Computed values

MnSe$_{2}$O$_{5}$ in C2/c, (001) slab, 10.2 Å film
functional: r2SCAN
computed bandgap: 2.01 eV

HfB$_{2}$ (hafnium diboride), (10-11)-oriented slab, about 15 Å thick, with V for the outermost Hf
functional: PBEsol+DMFT
computed bandgap: 0.00 eV

Pd$_{2}$AuBi in Fm-3m, (110) slab, 4.6 Å film
functional: r2SCAN
computed bandgap: 0.00 eV

Sc4BBr3Cl2 in C2/m, (010) surface, 3.6 Å film
functional: HSE06
computed bandgap: 0.83 eV

C2MnO6 in R-3, #148, freestanding sheet, 4-layer-thick film
functional: r2SCAN
computed bandgap: 2.35 eV

SiO2 in P6322
functional: DD-RSH-CAM
computed bandgap: 10.82 eV
measured: SiO2 (amorphous, fused silica): band gap 9.0 eV (298 K)

La$_{2}$PtAl$_{6}$Si$_{4}$ in R-3m, (10-11) slab, 10.8 Å film
functional: PBEsol
computed bandgap: 0.00 eV

Ta$_{6}$Nb in C2/m
functional: HSE03
computed bandgap: 0.00 eV

Ni2TeSe3 in R-3m
functional: HSE06+D3(BJ)
computed bandgap: 0.00 eV

NaH$_{3}$O$_{2}$ in Pbca
functional: HSE06+D3
computed bandgap: 6.28 eV

Li$_{2}$CaAg$_{2}$P$_{2}$ in R-3m, (10-11) slab, 7.3 Å film
functional: MS-B86bl
computed bandgap: 0.51 eV

PdAgSn4 in P4/mmm, (101) surface, 3.8 Å film
functional: rev-vdW-DF2
computed bandgap: 0.00 eV